DFT results

- B8Ca23HgO24Sb8 (No. 156): r2SCANh volume 18.3 Å³ per atom